## RhGaSb (F-43m), (110) surface, 6.5 Å slab
r²SCAN results
surface energy: 0.93 J m⁻²